{"compound": "LaCoSi", "space_group": "P4/nmm", "method": "DFT-PBEsol", "enthalpy of formation [eV/atom]": -0.72}
{"compound": "Fe2Pd3", "space_group": "R-3m", "method": "DFT-r2SCAN", "enthalpy of formation [eV/atom]": -0.08}
{"compound": "Zr3WOs3", "space_group": "R-3", "method": "DFT-r2SCAN", "enthalpy of formation [eV/atom]": -0.42}
{"compound": "K2GaAlO4", "space_group": "C2", "method": "DFT-r2SCAN", "enthalpy of formation [eV/atom]": -2.25}
{"compound": "MgAl2GeO6", "space_group": "R3", "method": "DFT-r2SCAN", "enthalpy of formation [eV/atom]": -2.79}
{"compound": "ZrTe2O8", "space_group": "C2/c", "method": "DFT-r2SCAN", "enthalpy of formation [eV/atom]": -1.66}
{"compound": "Ca8Gd15AuO32", "space_group": "C2/m", "method": "DFT-r2SCAN", "enthalpy of formation [eV/atom]": -3.34}
{"compound": "ZrTa2SnC2", "space_group": "R-3m", "method": "DFT-r2SCAN", "enthalpy of formation [eV/atom]": -0.66}
{"compound": "CaTa2O4", "space_group": "Pbcm", "method": "DFT-r2SCAN", "enthalpy of formation [eV/atom]": -2.89}
{"compound": "Pt6SnTe", "space_group": "I4mm", "method": "DFT-r2SCAN", "enthalpy of formation [eV/atom]": -0.20}
{"compound": "Zn12ScZrTi4O7N11", "space_group": "Pm", "method": "DFT-HSE06", "enthalpy of formation [eV/atom]": -1.25}
{"compound": "Zr6CO", "space_group": "R32", "method": "DFT-r2SCAN", "enthalpy of formation [eV/atom]": -0.99}